When CsRb3F2Br2 (I4/mmm) is calculated with SevenNet-0 (machine-learned potential), the lowest optical phonon frequency at Γ (imaginary shown as negative) is -78.68 1/cm.
We ran DFT (PBE) on B2 TaRu (No. 221) and found that its electronic DOS in a window of about ±0.2 eV centered on the Fermi energy is 1.537 states/eV per atom and its average v<sub>F</sub> is 3.215 10⁵ m/s.
We ran vdW-DF-C09 on PbSiAs<sub>2</sub> (No. 160) and found that its formation energy from the elements is 0.14 eV per atom.
When ZrWC<sub>2</sub> (No. 187) (biaxially strained by -1% in the (0001) plane) is calculated with DFT (PBEsol), the electronic DOS in a window of about ±0.2 eV centered on the Fermi energy is 0.637 states/eV per atom, the average v<sub>F</sub> is 3.198 10⁵ m/s, the strain-induced change in total energy is 4.467 meV/atom and the ⟨σ<sub>∥</sub>⟩ (tension positive) is -6.330 GPa.
We ran DFT (PBEsol) on V2HfTa2C5 (Immm) (-1.6% biaxial strain in the (010) plane) (remark: doubtful: the k-mesh, or the interpolation on it, may be too coarse) and found that its electronic DOS in a window of about ±0.2 eV centered on the Fermi energy is 0.372 states/eV per atom.
When HfSi<sub>3</sub>O<sub>8</sub> (No. 12) is calculated with r2SCAN meta-GGA (remark: doubtful: it includes the strain energy of another functional's geometry), the formation energy from the elements is -3.02 eV per atom.
We ran PBE+U on SrFe<sub>3</sub>V<sub>4</sub>O<sub>12</sub> (No. 12) and found that its formation energy from the elements is -2.28 eV per atom.
When Zr<sub>2</sub>GeSiTe<sub>8</sub> (No. 47) is calculated with HSE03, the calculated energy gap is 0.00 eV.
When SrFCl (No. 129) (using the BaFCl cell parameters) is calculated with DFT (PBE), the mean nearest-neighbour (NN) spacing is 2.849 Å and the ⟨d⟩ from the Sr site to its 4 NNs is 2.603 Å.
We ran r2SCAN meta-GGA on Y<sub>2</sub>AlN<sub>3</sub> (No. 12) and found that its ⟨d⟩ from the Y site to its 6 NNs is 2.381 Å.
We ran SCAN on InGaS<sub>3</sub> (No. 161) and found that its harmonic average of the effective mass of holes over crystal directions is 0.652 m₀.
When RbYF<sub>4</sub> (No. 166) is calculated with DFT (PBE) (remark: doubtful: it includes the strain energy of another functional's geometry), the formation energy from the elements is -3.68 eV per atom.
When ordered Zr<sub>0.5</sub>Ti<sub>0.5</sub>S<sub>2</sub> (No. 164) (biaxially strained by +3% in the (0001) plane) is calculated with HSE06 hybrid DFT (remark: doubtful: the step to a band edge, which was taken from another method's bands, may not hold here), the calculated minimum vertical band gap is 0.924 eV.
We ran DFT (PBEsol) on YInAlN<sub>3</sub> (No. 107) and found that its V/N is 12.0 Å³ per atom.
We ran DFT (PBE) on Ge<sub>7</sub>C (No. 156) and found that its formation energy from the elements is 0.35 eV per atom.
We ran DFT (PBE) on CrZnTe2 (R-3m) (remark: not the ground state) and found that its electronic DOS in a window of about ±0.2 eV centered on the Fermi energy is 0.438 states/eV per atom, its average v<sub>F</sub> is 4.385 10⁵ m/s, its spin polarization near the Fermi level is 12.06 % and its highest spin moment of any atom is 3.003 μB.
When MnFe<sub>2</sub>Pd<sub>9</sub> (No. 123) (using the MnFe<sub>2</sub>Ni<sub>9</sub> cell parameters) is calculated with DFT (PBE), the electronic DOS in a window of about ±0.4 eV centered on the Fermi energy is 0.865 states/eV per atom, the spin polarization near the Fermi level is -17.45 % and the highest spin moment of any atom is 3.313 μB.
When a sheet of FeI2 (+1.2% biaxial strain in its plane) is calculated with HSE03, the highest spin moment of any atom is 3.585 μB.
We ran DFT (PBE) on Sn7Si5 (Cm) and found that its V/N is 29.1 Å³ per atom.
When ordered Cd<sub>0.5</sub>Zn<sub>0.5</sub>O (No. 166) is calculated with MACE-MPA-0 (machine-learned potential), the V/N is 11.8 Å³ per atom.
We ran DFT (PBEsol) on LiCuO<sub>4</sub> (No. 38) and found that its calculated energy gap is 0.00 eV.
When AuInClBr (No. 38) is calculated with TPSS (remark: doubtful), the electronic DOS in a window of about ±0.2 eV centered on the Fermi energy is 0.028 states/eV per atom.
We ran DFT-LDA on GaAlPSb (No. 156) (remark: doubtful: the gap is so narrow that the bands may be inverted) and found that its conduction-band effective mass is 0.19 m₀.
When Zn<sub>2</sub>GaAl<sub>3</sub>O<sub>8</sub> (No. 8) is calculated with DFT-LDA (remark: doubtful: it includes the strain energy of another functional's geometry), the formation energy from the elements is -2.55 eV per atom.